DFT results

DFT (r2SCAN) predicts that BiAs3O6 (space group P-1) has an enthalpy of formation of -1.30 eV per atom.
r²SCAN+U predicts that TiWO10P2 (space group P21) has an enthalpy of formation of -2.57 eV per atom.
DFT (r2SCAN) gives Hf4GaBi2N2 (space group P63/mmc) an enthalpy of formation of -0.98 eV per atom.
r²SCAN+rVV10 gives Ag3Cl4 (space group R-3m) an enthalpy of formation of -0.61 eV per atom.
DFT (r2SCAN) predicts that AuNa5O3 (space group Ibam) has an enthalpy of formation of -1.25 eV per atom.
DFT (r2SCAN) predicts that NbBaCN (space group P4/nmm) has an enthalpy of formation of -0.58 eV per atom.
DFT (r2SCAN) predicts that Pt2NiCr (space group P4/mmm) has an enthalpy of formation of -0.29 eV per atom.
DFT (r2SCAN) predicts that Pb2GeO6 (space group Pbcn) has an enthalpy of formation of -1.25 eV per atom.
DFT (r2SCAN) predicts that IrS2 (space group P-3m1) has an enthalpy of formation of -0.38 eV per atom. As measured, IrS2 (Pnma) has a formation enthalpy of -33 kcal/mol (298 K).
r²SCAN+rVV10 predicts that CdAs2O6 (space group P-31m) has an enthalpy of formation of -1.47 eV per atom.
r²SCAN+rVV10 gives ordered K0.5Na0.5GaTe2 (space group C2/c) an enthalpy of formation of -0.75 eV per atom.
r²SCAN+rVV10 predicts that NO2SbF6 (space group Cmmm) has an enthalpy of formation of -1.80 eV per atom.